DFT results

formula	symmetry	case	theory	remark	result
orthorhombic Ag5Cr	Cmmm	-	PBEsol	-	total magnetic moment per atom 0.72 μ_B/atom
tetragonal NbRuSi	P4/nmm	-	MACE-MPA-0 (machine-learned potential)	-	volume 15.4 Å3/atom
orthorhombic BTe	Fmm2	-	HSE06+D3	-	density 5.506 g cm⁻³; average distance from each atom to its closest neighbor 1.998 angstrom; lattice constant a 3.528 angstrom; b-axis length 15.50 angstrom; c-axis lattice parameter 6.106 angstrom; average of the 3 shortest interatomic distances from the Te site 2.286 angstrom
monoclinic AcCsSSe	P2/m	-	PBEsol	doubtful	average electron effective mass 0.51 m₀
orthorhombic AlGaS2Te	Cmc21	-	HSE06+D3(BJ)	doubtful: the cell and its end members may not have kept one structure	energy relative to the composition-weighted average of GaAlS3 and GaAlTe3 in their Cmc21 forms 66.43 meV atom⁻¹
monoclinic Mo2Se6W	Cm	at a pressure of 1 GPa	HSE06+D3	-	theoretical lowest direct bandgap 1.658 eV
rhombohedral BaSiZn2	R-3m	cell parameters taken from BaCu2Si	r2SCAN	-	phonon resistivity ρph perpendicular to c at T = 300 K 32.37 μΩ-cm; c-axis resistivity due to electron-phonon scattering at 300 K 42.79 μΩ-cm; EPC constant λ 0.737; electron mean free path λ (300 K) 4.158 nm
monoclinic In3ScSe4Te2	Cm	-	r2SCAN+D3(BJ)	-	volume 29.3 Å3/atom
ZnIr2Ga	Fm-3m	-	MACE-MPA-0 (machine-learned potential)	-	lowest zone-center optical phonon frequency (negative if imaginary) 140.1 cm⁻¹
hexagonal AgCaGe	P63/mmc	-	HISS+SOC	-	theoretical band gap Eg 0.00 eV
rhombohedral Mo2N3Zr	R32	-	r2SCAN	-	density of states N(E) averaged over approximately EF ± 0.4 eV 0.468 states/eV per atom
Sr3Ti2PbO9	P-3m1	-	HSE06	-	lowest zone-center optical phonon frequency (negative if imaginary) -77.03 cm⁻¹